Al₄CdAs₄Se (R3m) was studied in r2SCAN-L, where its calculated E_g^dir equals 1.822 eV.
Within HISS+SOC, Hf₂CN₄(101̄1) surface (P3̄m1) (slab thickness = 14.2 Å) is found to have a calculated E_g^dir of 4.418 eV.
A (001) slab of sodium calcium tantalum oxide Na₃Ca₂TaO₆ (Fddd) (slab thickness = 9.8 Å) was studied in HSEsol, where its calculated E_g^dir equals 3.914 eV.
Within DFT-HSE06, the tin platinum oxide SnPtO₄ (Cmmm) is found to have a calculated E_g^dir of 1.443 eV.
The (100) surface of Sc5Ga2N7 (C2/m) (9.8 Å film) was studied in GW (G0W0 from r2SCAN), where its calculated E_g^dir equals 2.240 eV.
Within TASK, the strontium magnesium arsenide SrMg₂As₂ (P3̄m1) is found to have a calculated E_g^dir of 3.329 eV.
A two-dimensional (2D) nanosheet of Sb₆S₂Se₂Te₅ (C2/m) (1 monolayer) was studied in DFT (LDA), where its calculated E_g^dir equals 0.736 eV.
the yttrium lutetium oxide YLuO₃ (R3̄) was studied in HSEsol, where its calculated E_g^dir equals 5.936 eV.
Ti₂ZrSiO₈(100) surface (Cmmm) (slab thickness = 9.5 Å) was studied in HISS, where its calculated E_g^dir equals 3.792 eV.
Within DFT-HSE06, a (110) slab of cesium potassium iridium hydride Cs₂KIrH₆ (Fm3̄m) (slab thickness = 9.3 Å) is found to have a calculated E_g^dir of 2.737 eV.
Within r2SCAN+D4, Rb₂TeCl₂Br₄(101) surface (I4/m) (slab thickness = 12.2 Å) is found to have a calculated E_g^dir of 2.532 eV.
Mg₃SSe₂(100) surface (Immm) (slab thickness = 7.6 Å) was studied in DFT-HSE06, where its calculated E_g^dir equals 2.402 eV.